First-principles data

Calculations on a Si dangling bond (backed by three Si) (charge +1; 1.1 Å into the Si from the Si/SiO2 interface at the channel's upper face; nearest its centre are Si at 0.0 Å, Si at 2.3 Å and Si at 2.3 Å) in a stack of HfO2/SiO2 on Si(001) (model 2) with PBEsol on HSE06 geometries (remark: atoms' shifts narrowly missed their lab check; one small model of the interface) yield a defect-induced initial-state ΔE$_{B}$(Si 2p) for one atom at a distance of 0.0 Å from the defect center of 1.01 eV, a defect-induced ΔE$_{B}$(Si 2p) (initial state, averaged over 2 atoms 2.3 Å from the defect center, lower of 2 distinct values there) of 0.33 eV, an initial-state Si 2p BE shift due to the defect for the atom with the higher of 2 distinct values 2.3 Å from its center of 0.46 eV, a defect-induced initial-state ΔE$_{B}$(Si 2p) for one atom at a distance of 3.0 Å from the defect center of 0.42 eV, a defect-induced initial-state ΔE$_{B}$(O 1s) for one atom at a distance of 3.0 Å from the defect center of 0.34 eV and a defect-induced initial-state ΔE$_{B}$(Si 2p) for one atom at a distance of 3.1 Å from the defect center of 0.27 eV.